Computed values

B2GP-PLYP-D3(BJ)//ωB97X-D3(BJ) run on gas-phase dissociative electron attachment e⁻ + TaCl3(OiPr) → TaCl2(OiPr) + Cl⁻ (remark: not checked against measurements) finished: thermochemical threshold Eth(0 K) = 0.83 eV
PBE0-D3(BJ)//ωB97X-D3(BJ) run on gas-phase dissociative electron attachment e⁻ + AsH2(OSiMe3) → AsH2⁻ + OSiMe3 (remark: not checked against measurements) finished: thermochemical threshold Eth(0 K) = 2.13 eV
ωB97M-V//ωB97X-D3(BJ) run on the gas-phase ion-pair formation e⁻ + TiMeCl → TiCl⁺ + CH3⁻ + e⁻ (remark: not checked against measurements) finished: thermochemical threshold Eth(0 K) = 9.61 eV
ωB97M-V//ωB97X-D3(BJ) run on gas-phase dissociative electron attachment e⁻ + Ru(EtCp)(CO) → Ru(CO) + EtCp⁻ (remark: not checked against measurements) finished: thermochemical threshold Eth(0 K) = 1.92 eV